DFT results

- La4Ni3O10 [Cmce]: DFT-PBEsol (remark: in its own antiferromagnetic order) magnetic moment 0.0 μB/atom